DFT results

Crystal, System, Method, Remark, Result
bare p(2x2) Si(100) slab with buckled Si–Si dimers, "band of the symmetric C-H stretch of CH2 bonded to C and N (the lower in wavenumber of 2 such; one mode per cell) at the reacting site after the step Hf(NEtMe)4 → Hf(NEtMe)3* + NEtMe*, cell area 1.2 nm²", GGA-PBEsol, the product may have lower forms, average length of the stretching bonds 1.117 Å
amorphous SiO2 with 4.1 OH per nm², "band of the N-C stretch of CH3 bonded to N (mixed with the N-C stretch of CH2 bonded to C and N; skeletal bend at Hf bonded to three N and O; the 2nd highest in wavenumber of 3 such; one mode per cell) at the reacting site after the step O-H* + Hf(NEtMe)4 → O-Hf(NEtMe)3* + HNEtMe, 1.5 nm² cell", r2SCAN+rVV10, "one small patch, and a learned potential made the glass; the product may have lower forms", "average length of the stretching bonds 1.455 Å; interatomic force constant along the bond axis, from the Cartesian Hessian 19.8 eV/Å²; fraction of the band's vibrational character from the assigned motion 36 %"
β-phase Si3N4 (0001) surface with areal densities of 6.0 NH2/nm² and 6.0 NH/nm², "band of the antisymmetric N-H stretch of weakly hydrogen-bonded NH2 bonded to Si (one mode per cell) at the reacting site after the step N-H* + SiMe3Cl → N-SiMe3* + HCl, cell area 1.5 nm²", rev-vdW-DF2, the product may have lower forms, average length of the stretching bonds 1.019 Å